First-principles data

r2SCAN+rVV10 with HSE06 band edges run on 3R-tungsten diselenide [R3m, rhombohedral], F_Se defect, site 3a at 0 0 0.25 finished: unpaired electrons (charge +1) = 0.00, unpaired electrons (charge 0) = 1, unpaired electrons (charge -1) = 0.00
r2SCAN with HSE06 band edges run on Ca3Al2N4 [C2/c], C on N's site, site 8f at 0.12 0.32 0.02 finished: unpaired electrons (charge +1) = 2, unpaired electrons (charge 0) = 1, unpaired electrons (charge -1) = 0.00